DFT results

Crystal & Space group & Case & Functional & Remark & N(E) within ~0.2 eV of EF [states/eV per atom] \\
\hline
Sr2CuO2I2 & I4/mmm & -2.4% uniaxial strain along [110], other dimensions held & DFT (LDA) & doubtful & 0.188 \\